Simulation summary

Formula	Space group	Case	Functional	Remark	Isotropic ⁶⁹Ga hyperfine coupling a [MHz]	Axial ⁶⁹Ga hyperfine coupling b (A∥ = a + 2b) [MHz]
gallium nitride	-	Fe_Ga–Be_i pair, charge +1, spin 2, about Cs symmetry, nucleus: Ga with 4 N at 1.88 to 2.02 Å and 1 Be at 2.27 Å, 3.6 Å from the atom with the most spin, mean of 2 alike	DD-PBE0 on HSE06 geometries	the isotropic part lacks core polarization	7.46	0.69
beta-Ga2O3	C2/m	Be on Ga's site next to Mg on Ga's site, charge -1, spin 1/2, on the Ga site with 4 O at a mean 1.84 Å and the Ga site with 6 O at a mean 2.00 Å, about C1 symmetry, nucleus: Ga with 4 O at 1.83 to 1.86 Å, 3.53 Å from the atom with the most spin	PBEsol on HSE06 geometries	the isotropic part lacks core polarization	-16.6	0.58